DFT results

Task: estimate the DFT (r2SCAN) result for K2Au2SnS4 [Fddd, no. 70].
Answer: bulk modulus 18 GPa